First-principles data

Formula & Space group & Case & Theory & Remark & Isotropic ¹³C hyperfine coupling constant [MHz] & b(¹³C) (where A∥ = a + 2b) [MHz] & net spin within the atom's Voronoi cell [electrons] \\
\hline
4H-SiC & P6$_{3}$mc & carbon–magnesium complex (CSi–MgSi), 4H polytype, charge -1, spin 1/2, on the quasi-cubic site of Si and the quasi-cubic site of Si, about C1 symmetry, nucleus: C with 4 Si at 1.88 to 1.90 Å, 2.91 Å from the atom with the most spin & DD-PBE0 on HSE06 geometries & - & 11.2 & 4.78 & 0.043 \\
C & Fd-3m & S on C's site, charge -1, spin 1/2, about C2v symmetry, nucleus: C with 4 C at 1.52 to 1.55 Å, 3.75 Å from the atom with the most spin, mean of 4 alike & PBEsol on HSE06 geometries & probably depends on the cell's size & 24.0 & 0.88 & 0.011 \\